TiTaNbC₃ [I4mm], neutral titanium-on-tantalum antisite (Ti_Ta), 30-site supercell, all Δμ = 0 relative to the elemental phases by PET-OMAD-S (machine-learned potential) → formation energy -0.57 eV
LaAu, (110)-oriented film, thickness: approx. 10 Å by DFT (LDA) → work function 3.09 eV